DFT results

Q: What does DFT-HSE06 give for Ga$_{\mathrm{Pb}}$ (8-fold site) in PbZrO$_3$ [Pbam, No. 55] (1/8 substitution)?
A: The a-axis length is 5.901 Å, the b is 11.77 Å, the c is 8.196 Å, the mean distance between the dopant and its 8 nearest neighbours is 2.649 Å and the relative variation of the volume per atom is -0.661 %.

Q: What does DFT-r2SCAN give for Ba$_2$Sr$_2$Cu [P4/mmm, No. 123]?
A: The a-axis length is 6.272 Å and the c is 6.407 Å.

Q: What does DFT-r2SCAN give for Zn$_{\mathrm{Al}}$ in Ti$_2$VIr$_2$CoAl$_2$ [P$\bar{4}$m2, No. 115] (1/8 substitution)?
A: The a-axis length is 4.288 Å, the c is 6.085 Å, the mean distance between the dopant and its 14 nearest neighbours is 2.805 Å and the relative variation of the volume per atom is -0.246 %.

Task: estimate the DFT-r2SCAN result for Pb substituting for Sn in L12 Pd3Sn [Pm-3m] (1 in 8).
Answer: a-axis length 4.011 Å, mean distance between the dopant and its 12 nearest neighbours 2.869 Å and relative variation of the volume per atom 0.654 %

Q: What does DFT-r2SCAN give for Ca$_4$GeS$_5$ [I4, No. 79]?
A: The a-axis length is 8.971 Å, the c is 5.690 Å, the ρ$_{calc}$ is 2.852 g/cm^3, the average distance from each atom to its closest neighbor is 2.739 Å and the min. internuclear distance is 2.397 Å.

Task: estimate the DFT-r2SCAN result for Co$_{\mathrm{Ni}}$ in MnRh$_4$NiGa$_2$ [P4/mmm, No. 123] (1/4 substitution).
Answer: a-axis length 4.230 Å, c 5.974 Å, mean distance between the dopant and its 8 nearest neighbours 2.573 Å and relative variation of the volume per atom 0.167 %

Q: What does DFT-r2SCAN give for In substituting for Cd (site 1 of 3) in MgCd3Hg2Te6 [P3m1] (1 in 9)?
A: The a-axis length is 4.661 Å, the c is 22.62 Å, the mean distance between the dopant and its 4 nearest neighbours is 2.897 Å and the relative variation of the volume per atom is 0.983 %.

Task: estimate the DFT-PBEsol result for Ba$_3$SrPt [R$\bar{3}$m, No. 166].
Answer: a-axis length 8.779 Å and c 10.74 Å

Q: What does DFT-HSE06 give for F$_{\mathrm{O}}$ (site 3 of 3) in yavapaiite-type BaZrP$_2$O$_8$ (1/24 substitution)?
A: The a-axis length is 8.719 Å, the b is 5.303 Å, the c is 8.040 Å, the mean separation between the doped site and its nearest neighbour (NN) is 1.619 Å and the relative variation of the volume per atom is 1.975 %.

Task: estimate the DFT-PBEsol result for a thin (100)-oriented layer of BaMnN$_3$ (slab thickness of about 8 Å, surface indexed in the ordered cell).
Answer: a-axis length 5.583 Å, b 12.28 Å, average distance from each atom to its closest neighbor 1.740 Å and thickness d from the bottommost to the topmost atom 6.801 Å

Q: What does DFT-r2SCAN give for RbK₃Au₂P₂ [No. 6]?
A: The a-axis length is 6.142 Å, the b is 6.258 Å and the c is 6.261 Å.

Task: estimate the r2SCAN+D3(BJ) result for W substituting for Se (site 1 of 3) in HfSe3 [P21/m] (1 in 24).
Answer: a-axis length 5.314 Å, b 3.693 Å, c 9.275 Å, mean separation between the doped site and its nearest neighbour (NN) 2.522 Å and relative variation of the volume per atom -3.579 %

Q: What does DFT-r2SCAN give for Fe2Pt [Pnma]?
A: The a-axis length is 5.299 Å, the b is 3.793 Å and the c is 7.979 Å.

Task: estimate the DFT-PBEsol result for Ge$_4$C [C2/m, No. 12].
Answer: a-axis length 19.18 Å, b 3.672 Å, c 5.282 Å, ρ$_{calc}$ 5.605 g/cm^3, average distance from each atom to its closest neighbor 2.103 Å and angle between the a and c axes of the conventional cell 105.5 deg

Task: estimate the DFT-HSE06 result for I$_{\mathrm{Br}}$ (site 1 of 2) in Na$_2$PbMnBr$_6$ [R3, No. 146] (1/18 substitution).
Answer: a-axis length 7.373 Å, c 19.85 Å, mean distance between the dopant and its 4 nearest neighbours 3.112 Å and relative variation of the volume per atom 1.279 %

Q: What does DFT-r2SCAN give for ordered CdSe$_{0.75}$Te$_{0.25}$ [Pm, No. 6]?
A: The a-axis length is 7.204 Å, the b is 4.416 Å and the c is 7.639 Å.

Task: estimate the DFT-r2SCAN result for Cl substituting for Se in Rh2AgSe4 [I41/amd] (1 in 16).
Answer: a-axis length 7.480 Å, c 10.60 Å, mean distance between the dopant and its 4 nearest neighbours 2.581 Å and relative variation of the volume per atom 0.151 %

Measurements on TaS2 (P63/mmc) find a = 3.332, c = 23.62 Å (4Hb). Measurements on TaS2 (phase not stated) find a density of 6.86 g/cm³.
Q: What does r2SCAN+D3(BJ) give for 4Hb-TaS$_2$?
A: The a-axis length is 3.342 Å, the c is 23.76 Å, the ρ$_{calc}$ is 7.085 g/cm^3, the average distance from each atom to its closest neighbor is 2.464 Å and the average layer spacing d$_{avg}$ is 5.940 Å.

Q: What does DFT-r2SCAN give for Nb$_3$AlC$_2$N$_2$ [P3m1, No. 156]?
A: The a-axis length is 3.264 Å and the c is 11.26 Å.

Task: estimate the DFT-r2SCAN result for Sn substituting for Ga (site 2 of 3) in Ca2ZnGa4Al3 [C222] (1 in 12).
Answer: a-axis length 6.100 Å, b 6.066 Å, c 10.90 Å, mean distance between the dopant and its 4 nearest neighbours 2.724 Å and relative variation of the volume per atom 2.235 %

Q: What does DFT-r2SCAN give for Ga$_4$P$_2$AsSb [Pm, No. 6]?
A: The a-axis length is 6.953 Å, the b is 4.012 Å and the c is 6.964 Å.

Q: What does DFT-r2SCAN give for Pb$_3$CdS$_2$Se$_2$ [R3m, No. 160]?
A: The a-axis length is 4.204 Å and the c is 41.27 Å.

Experiment gives PbSnS2 (teallite, Pnma) a density of 6.501 g/cm³.
Task: estimate the DFT-r2SCAN result for PbSnS2 [P4/mmm].
Answer: a-axis length 4.172 Å, c 5.896 Å, ρ$_{calc}$ 6.312 g/cm^3, average distance from each atom to its closest neighbor 2.948 Å and average distance between S and its 6 nearest neighbours 2.949 Å

Q: What does DFT-r2SCAN give for YAgAl$_4$Ge$_2$ [R$\bar{3}$m, No. 166]?
A: The a-axis length is 4.209 Å, the c is 31.05 Å, the ρ$_{calc}$ is 4.706 g/cm^3, the average distance from each atom to its closest neighbor is 2.622 Å and the min. internuclear distance is 2.563 Å.